compound  space group  case  theory  computed band-gap energy [eV]  lab value
MoWO6  P4/mmm  -  PBEsol0  1.8  -
α-cristobalite SiO2(001) surface  P4_12_12  8.8 Å slab  PBE+D3(BJ)  3.7  bulk SiO2 (amorphous, fused silica): band gap 8.9 eV
CdHgZnS3  Cm  -  HSE06@PBE  1.6  -
Mn3Cu3Sn2  Amm2  -  PBE  0.0  -
LaBi2  Cmce  (110) surface, 6.9 Å film  r²SCAN  0.0  -
Ru3Pt  Imm2  -  r2SCAN+SOC  0.0  -
KF  Fm-3m  (001) surface, 10.8 Å film  HSE06@PBE  7.1  bulk KF (rock-salt, Fm-3m): band gap 11.0 eV (approximate)
Ni  -  film, in (0001) orientation,, roughly 8 Å in thickness, outermost Ni sites occupied by Fe  PBE  0.0  -
MgCd2ZnTe4(010) surface  Cm  4.6 Å slab  PW91  2.4  -
1T-NbSe2  -  freestanding sheet, number of layers: 4  LDA  0.0  bulk NbSe2 (P63/mmc): band gap 0 eV (a metal, no gap)
ZnI2  P42/nmc  sheet, 2 layers  HSE06@PBE  3.6  bulk ZnI2 (I41/acd): band gap 4.75 eV
MgInGaSnN4  Pm  -  HSE06@PBE  1.6  -